Computed values

Compound  Symmetry  Case  Functional  Remark  Result
CaCd2As2  P-3m1  lattice parameters set to CaCd2Sb2 values  PBEsol  -  nearest-neighbor distance averaged over all atoms 2.908 angstrom; average distance from the As site to its 7 nearest neighbors 3.019 angstrom
TiBiAl2O6  R3  lattice parameters set to TiBiFe2O6 values  PBE  -  nearest-neighbor distance averaged over all atoms 1.967 angstrom; average distance from the Al site to its first coordination shell 2.005 angstrom
bismuth telluride  -  two-dimensional crystal  PBEsol  -  nearest-neighbor distance averaged over all atoms 3.076 angstrom; thickness excluding van der Waals radii 7.496 angstrom; a 4.342 angstrom; average distance from the Bi site to its 6 nearest neighbors 3.132 angstrom
hafnium nitride  P63/mmc  (0001)-plane biaxial strain: +3%, cell clamped out of plane  PBEsol  -  nearest-neighbor distance averaged over all atoms 2.300 angstrom; min. Hf–1NN distance 2.300 angstrom; longest Hf–neighbour distance in the first coordination sphere 2.300 angstrom
WReO6  P4/mmm  +1.5% biaxial strain in the (001) plane, other dimensions held  PBE  -  nearest-neighbor distance averaged over all atoms 1.903 angstrom; min. W–1NN distance 1.899 angstrom; longest W–neighbour distance in the first coordination sphere 1.951 angstrom
MoWS2Te2  P-6m2  (0001)-plane biaxial strain: +1.5%, cell clamped out of plane  PBE+D3(BJ)  -  nearest-neighbor distance averaged over all atoms 2.577 angstrom; min. Te–1NN distance 2.696 angstrom; longest Te–neighbour distance in the first coordination sphere 2.696 angstrom
MoW3S2Se6  -  two-dimensional crystal, under an in-plane biaxial strain of -1%  PBEsol  -  nearest-neighbor distance averaged over all atoms 2.452 angstrom; thickness excluding van der Waals radii 3.419 angstrom; min. S–1NN distance 2.389 angstrom; longest S–neighbour distance in the first coordination sphere 2.397 angstrom
HfZrO4  P21  +2.4% biaxial strain in the (001) plane, other dimensions held  PBEsol  -  nearest-neighbor distance averaged over all atoms 2.089 angstrom; min. Hf–1NN distance 2.062 angstrom; longest Hf–neighbour distance in the first coordination sphere 2.301 angstrom
Li7TaO6  R3  uniaxially strained by +4.5% along [0001], zero transverse strain  LDA  -  nearest-neighbor distance averaged over all atoms 1.907 angstrom; min. Li–1NN distance 1.848 angstrom; longest Li–neighbour distance in the first coordination sphere 2.072 angstrom
ScCdGe  P63mc  lattice parameters set to ScAuGe values  r2SCAN  -  nearest-neighbor distance averaged over all atoms 2.656 angstrom; average distance from the Cd site to its 7 nearest neighbors 2.795 angstrom
Pb3ZrTi2O9  Pmm2  (010)-plane biaxial strain: +3%, cell clamped out of plane  r2SCAN  -  nearest-neighbor distance averaged over all atoms 2.026 angstrom; min. O–1NN distance 1.739 angstrom; longest O–neighbour distance in the first coordination sphere 2.135 angstrom
TiHfGe2Si2  C2  lattice parameters set to TiTaGe2Si2 values  PBE  -  nearest-neighbor distance averaged over all atoms 2.599 angstrom; average distance from the Hf site to its 10 nearest neighbors 2.757 angstrom
SnSiO4  Cmmm  lattice parameters set to GeSiO4 values  PBEsol  -  nearest-neighbor distance averaged over all atoms 1.754 angstrom; average distance from the Sn site to its 6 nearest neighbors 1.949 angstrom
CrFePtPd  Pmm2  [001]–[010] shear strain: +2.25%  PBEsol  -  nearest-neighbor distance averaged over all atoms 2.633 angstrom; min. Fe–1NN distance 2.632 angstrom; longest Fe–neighbour distance in the first coordination sphere 2.698 angstrom
α-palladium(II) chloride  Pnnm  lattice parameters set to CrCl2 values  PBEsol  -  nearest-neighbor distance averaged over all atoms 2.334 angstrom; average distance from the Pd site to its 4 nearest neighbors 2.334 angstrom
Ga2Al2SiO8  C2/m  (001)-plane biaxial strain: +1.6%, cell clamped out of plane  PBE  -  nearest-neighbor distance averaged over all atoms 1.845 angstrom; min. Al–1NN distance 1.888 angstrom; longest Al–neighbour distance in the first coordination sphere 2.043 angstrom
CoRh  P3m1  lattice parameters set to CoFe values  PBEsol  -  nearest-neighbor distance averaged over all atoms 2.423 angstrom; average distance from the Rh site to its 12 nearest neighbors 2.501 angstrom
lanthanum tritelluride  -  two-dimensional crystal, under an in-plane biaxial strain of +0.5%  PBE  -  nearest-neighbor distance averaged over all atoms 3.214 angstrom; thickness excluding van der Waals radii 9.534 angstrom; min. La–1NN distance 3.281 angstrom; longest La–neighbour distance in the first coordination sphere 3.436 angstrom
cubic perovskite CsCdF3  Pm-3m  +2% biaxial strain in the (001) plane, other dimensions held  r2SCAN  -  nearest-neighbor distance averaged over all atoms 2.454 angstrom; min. Cd–1NN distance 2.244 angstrom; longest Cd–neighbour distance in the first coordination sphere 2.289 angstrom
RuV3O8  Cmmm  uniaxially strained by -1.5% along [001], zero transverse strain  PBE  doubtful  nearest-neighbor distance averaged over all atoms 1.914 angstrom; min. O–1NN distance 1.902 angstrom; longest O–neighbour distance in the first coordination sphere 1.998 angstrom
niobium carbide  Fm-3m  lattice parameters set to VC values  r2SCAN  -  nearest-neighbor distance averaged over all atoms 2.074 angstrom; average distance from the Nb site to its 6 nearest neighbors 2.074 angstrom
BaSr2Zr3O9  P-3m1  lattice parameters set to BaSr2Ti3O9 values  PBEsol  -  nearest-neighbor distance averaged over all atoms 2.112 angstrom; average distance from the Zr site to its 6 nearest neighbors 1.959 angstrom
TiO2  P3221  on the lattice of SnO2  PBEsol  -  nearest-neighbor distance averaged over all atoms 1.803 angstrom; average distance from the Ti site to its 4 nearest neighbors 1.810 angstrom
Cd4SeTe3  Cm  (100)-plane biaxial strain: +2.4%, cell clamped out of plane  r2SCAN  -  nearest-neighbor distance averaged over all atoms 2.794 angstrom; min. Te–1NN distance 2.846 angstrom; longest Te–neighbour distance in the first coordination sphere 2.907 angstrom
TaNb3O8  Cmmm  +1.8% shear strain between [010] and [100]  r2SCAN  -  nearest-neighbor distance averaged over all atoms 1.998 angstrom; min. Nb–1NN distance 1.944 angstrom; longest Nb–neighbour distance in the first coordination sphere 2.177 angstrom
LiSrGaP2  I-4m2  uniaxially strained by +2% along [110], zero transverse strain  PBEsol  -  nearest-neighbor distance averaged over all atoms 2.612 angstrom; min. Sr–1NN distance 3.235 angstrom; longest Sr–neighbour distance in the first coordination sphere 3.281 angstrom
Sn2SSe  -  two-dimensional crystal  PBEsol  -  nearest-neighbor distance averaged over all atoms 2.626 angstrom; thickness excluding van der Waals radii 2.760 angstrom; a 4.126 angstrom; b lattice parameter 4.224 angstrom; average distance from the Sn site to its 3 nearest neighbors 2.752 angstrom
NbO2  Pbca  +2% biaxial strain in the (001) plane, other dimensions held  PBE  -  nearest-neighbor distance averaged over all atoms 2.085 angstrom; min. O–1NN distance 2.045 angstrom; longest O–neighbour distance in the first coordination sphere 2.231 angstrom
HfZrTiN3  Imm2  (001)-plane biaxial strain: +1.6%, cell clamped out of plane  PBE  -  nearest-neighbor distance averaged over all atoms 2.234 angstrom; min. Ti–1NN distance 2.226 angstrom; longest Ti–neighbour distance in the first coordination sphere 2.277 angstrom
Cd4Se3S  Pm-3m  +2% biaxial strain in the (001) plane, other dimensions held  PBEsol  -  nearest-neighbor distance averaged over all atoms 2.783 angstrom; min. Cd–1NN distance 2.783 angstrom; longest Cd–neighbour distance in the first coordination sphere 2.839 angstrom
CuSn2ZnO4  P4/nmm  lattice parameters set to CdSn2ZnO4 values  PBE+D3(BJ)  -  nearest-neighbor distance averaged over all atoms 2.079 angstrom; average distance from the Cu site to its 4 nearest neighbors 2.001 angstrom
YSc2N3  C2/m  (001)-plane biaxial strain: +1.5%, cell clamped out of plane  PBE  -  nearest-neighbor distance averaged over all atoms 2.307 angstrom; min. Y–1NN distance 2.399 angstrom; longest Y–neighbour distance in the first coordination sphere 2.406 angstrom